DFT results

We ran HSE on chalcopyrite AgAlSe₂ (+1% biaxial strain in the (001) plane, other dimensions held) and found that its average nearest-neighbor distance ⟨d_NN⟩ is 2.481 angstrom, its shortest Ag–X distance (X in the first shell) is 2.698 angstrom and its largest Ag–ligand distance in the first coordination shell is 2.698 angstrom.
We ran r²SCAN+D3(BJ) on HfTiS2Se2 (space group P-3m1) (+1% biaxial strain in the (0001) plane, other dimensions held) and found that its average nearest-neighbor distance ⟨d_NN⟩ is 2.554 angstrom, its shortest Hf–X distance (X in the first shell) is 2.637 angstrom and its largest Hf–ligand distance in the first coordination shell is 2.637 angstrom.
We ran HSE on Na₂SiMoN₄ (space group I4̄) (on the lattice of Na2GeMoN4) and found that its average nearest-neighbor distance ⟨d_NN⟩ is 1.962 angstrom and its average of the 4 shortest interatomic distances from the Si site is 1.742 angstrom.
We ran GGA-PBEsol on FeIr6Al (space group P4/mmm) (spins up-up-down) and found that its average nearest-neighbor distance ⟨d_NN⟩ is 2.663 angstrom.
We ran GGA-PBEsol on Ag₂Cr₃NbS₈ (space group R3̄m) (spins 120° order) and found that its average nearest-neighbor distance ⟨d_NN⟩ is 2.393 angstrom.
When BiPSe₃ (space group P2₁/m) (on the lattice of BiAsSe3) is calculated with r²SCAN, the average nearest-neighbor distance ⟨d_NN⟩ is 2.549 angstrom and the average of the 6 shortest interatomic distances from the P site is 2.731 angstrom.
We ran r²SCAN on Au₅Al (space group P4/mmm) (+1.6% biaxial strain in the (001) plane, other dimensions held) and found that its average nearest-neighbor distance ⟨d_NN⟩ is 2.761 angstrom, its shortest Au–X distance (X in the first shell) is 2.694 angstrom and its largest Au–ligand distance in the first coordination shell is 3.540 angstrom.
We ran r²SCAN on PbCd₄Se₅ (space group R3m) (on the lattice of PbCd4S5) and found that its average nearest-neighbor distance ⟨d_NN⟩ is 2.579 angstrom and its average distance from the Se site to its first coordination shell is 2.596 angstrom.
We ran r²SCAN+D3(BJ) on PdNb₂Se₆ (space group C2/m) (-1.5% biaxial strain in the (100) plane, other dimensions held) and found that its average nearest-neighbor distance ⟨d_NN⟩ is 2.518 angstrom, its shortest Se–X distance (X in the first shell) is 2.444 angstrom and its largest Se–ligand distance in the first coordination shell is 2.723 angstrom.
We ran r²SCAN on BaTiSe₃ (space group P3m1) (on the lattice of BaTiS3) and found that its average nearest-neighbor distance ⟨d_NN⟩ is 2.630 angstrom and its average distance from the Se site to its first coordination shell is 2.825 angstrom.
We ran r²SCAN on Ti₃Al (space group Pm3̄n) (on the lattice of V3Al) and found that its average nearest-neighbor distance ⟨d_NN⟩ is 2.462 angstrom and its average of the 14 shortest interatomic distances from the Ti site is 2.779 angstrom.
We ran r²SCAN on RuBi₂O₆ (space group C2/m) (+1.6% biaxial strain in the (100) plane, other dimensions held) and found that its average nearest-neighbor distance ⟨d_NN⟩ is 2.061 angstrom, its shortest Bi–X distance (X in the first shell) is 2.317 angstrom and its largest Bi–ligand distance in the first coordination shell is 2.748 angstrom.
When V₈Zn (space group I4/mmm) (+1% uniaxial strain along [100], other dimensions held) is calculated with r²SCAN, the average nearest-neighbor distance ⟨d_NN⟩ is 2.565 angstrom, the shortest Zn–X distance (X in the first shell) is 2.643 angstrom and the largest Zn–ligand distance in the first coordination shell is 3.086 angstrom.
When Cr₅Te₄ (space group I4/m) (on the lattice of Ti5Te4) is calculated with GGA-PBEsol (remark: doubtful), the average nearest-neighbor distance ⟨d_NN⟩ is 2.684 angstrom and the average distance from the Cr site to its first coordination shell is 2.714 angstrom.
When CrGa2As2 (space group Ibam) (on the lattice of CrGa2Sb2) is calculated with GGA-PBEsol, the average nearest-neighbor distance ⟨d_NN⟩ is 2.624 angstrom and the average of the 8 shortest interatomic distances from the As site is 2.848 angstrom.
When Pd₅Cu₃ (space group I4mm) (on the lattice of Ag5Cu3) is calculated with r²SCAN, the average nearest-neighbor distance ⟨d_NN⟩ is 2.686 angstrom and the average of the 12 shortest interatomic distances from the Pd site is 2.807 angstrom.
We ran rev-vdW-DF2 on HgO (space group Pnma) (on the lattice of SnO) (remark: doubtful) and found that its average nearest-neighbor distance ⟨d_NN⟩ is 2.416 angstrom and its average of the 3 shortest interatomic distances from the Hg site is 2.508 angstrom.
We ran HSE on Hg₃Cd₅S₇Se (space group P3m1) (on the lattice of Hg3Zn5S7Se) and found that its average nearest-neighbor distance ⟨d_NN⟩ is 2.437 angstrom and its average of the 4 shortest interatomic distances from the Cd site is 2.448 angstrom.
We ran rev-vdW-DF2 on VSnS₂Se₂ (space group Pm) (+4.5% biaxial strain in the (100) plane, other dimensions held) and found that its average nearest-neighbor distance ⟨d_NN⟩ is 2.476 angstrom, its shortest Se–X distance (X in the first shell) is 2.402 angstrom and its largest Se–ligand distance in the first coordination shell is 2.736 angstrom.
We ran HSE on Sn₃Pb₃STe₅ (space group Cm) (-2.4% biaxial strain in the (001) plane, other dimensions held) and found that its average nearest-neighbor distance ⟨d_NN⟩ is 2.999 angstrom, its shortest Sn–X distance (X in the first shell) is 2.942 angstrom and its largest Sn–ligand distance in the first coordination shell is 3.456 angstrom.
We ran GGA-PBEsol on Ba₂HfGeO₆ (space group P4/mmm) (+2% uniaxial strain along [100], other dimensions held) and found that its average nearest-neighbor distance ⟨d_NN⟩ is 2.139 angstrom, its shortest O–X distance (X in the first shell) is 1.855 angstrom and its largest O–ligand distance in the first coordination shell is 2.081 angstrom.
We ran HSE on Ga₂SeTe₂ (space group Imm2) (+2.25% uniaxial strain along [100], other dimensions held) and found that its average nearest-neighbor distance ⟨d_NN⟩ is 2.474 angstrom, its shortest Te–X distance (X in the first shell) is 2.649 angstrom and its largest Te–ligand distance in the first coordination shell is 2.689 angstrom.
We ran r²SCAN on NaO3I (space group R3m) (remark: doubtful) and found that its average nearest-neighbor distance ⟨d_NN⟩ is 1.928 angstrom, its lattice constant a is 5.986 angstrom and its lattice parameter c is 8.504 angstrom.
We ran GGA-PBEsol on BaH₄O₂Br₂ (space group C2/m) (on the lattice of SrH4O2Br2) and found that its average nearest-neighbor distance ⟨d_NN⟩ is 1.422 angstrom and its average of the 2 shortest interatomic distances from the Ba site is 2.552 angstrom.
We ran GGA-PBEsol on cinnabar-type CdTe (+2.4% shear strain between [11-20] and [0001]) and found that its average nearest-neighbor distance ⟨d_NN⟩ is 2.818 angstrom, its shortest Cd–X distance (X in the first shell) is 2.815 angstrom and its largest Cd–ligand distance in the first coordination shell is 2.840 angstrom.
We ran r²SCAN+D3(BJ) on Zr₂GePTe₂ (space group P4̄m2) (on the lattice of Zr2GeAsTe2) and found that its average nearest-neighbor distance ⟨d_NN⟩ is 2.851 angstrom and its average of the 8 shortest interatomic distances from the P site is 2.779 angstrom.
We ran r²SCAN on delafossite AgInO₂ (space group R3̄m) (+1.2% shear strain between [11-20] and [0001]) and found that its average nearest-neighbor distance ⟨d_NN⟩ is 2.108 angstrom, its shortest Ag–X distance (X in the first shell) is 2.082 angstrom and its largest Ag–ligand distance in the first coordination shell is 2.082 angstrom.
When zinc-blende MgSe (+3% biaxial strain in the (001) plane, other dimensions held) is calculated with HSE, the average nearest-neighbor distance ⟨d_NN⟩ is 2.625 angstrom, the shortest Se–X distance (X in the first shell) is 2.625 angstrom and the largest Se–ligand distance in the first coordination shell is 2.625 angstrom.
We ran GGA-PBEsol on V₃Fe₄ (space group I4/mmm) (+2% biaxial strain in the (001) plane, other dimensions held) (remark: doubtful) and found that its average nearest-neighbor distance ⟨d_NN⟩ is 2.479 angstrom, its shortest Fe–X distance (X in the first shell) is 2.474 angstrom and its largest Fe–ligand distance in the first coordination shell is 2.935 angstrom.
When NbCdI₄ (space group C2/m) (+2.25% shear strain between [001] and [010]) is calculated with r²SCAN+D3(BJ), the average nearest-neighbor distance ⟨d_NN⟩ is 2.851 angstrom, the shortest Cd–X distance (X in the first shell) is 3.007 angstrom and the largest Cd–ligand distance in the first coordination shell is 3.070 angstrom.
When ZrGe (space group Pnma) (-2.25% biaxial strain in the (001) plane, other dimensions held) is calculated with r²SCAN, the average nearest-neighbor distance ⟨d_NN⟩ is 2.655 angstrom, the shortest Ge–X distance (X in the first shell) is 2.592 angstrom and the largest Ge–ligand distance in the first coordination shell is 3.002 angstrom.
When AgCo₄Ni₃ (space group P3m1) (-2.25% biaxial strain in the (0001) plane, other dimensions held) is calculated with GGA-PBEsol, the average nearest-neighbor distance ⟨d_NN⟩ is 2.422 angstrom, the shortest Ag–X distance (X in the first shell) is 2.464 angstrom and the largest Ag–ligand distance in the first coordination shell is 2.703 angstrom.